First-principles data

In2AlAs3 in I4/mmm; PBEsol; density of states within about 0.2 eV of the Fermi level 0.497 states/eV per atom; shear modulus (Hill average) 27.36 GPa; Young's modulus (Hill average) 73.30 GPa; elastic constant C11 114.5 GPa; elastic constant C12 79.26 GPa; elastic constant C13 36.45 GPa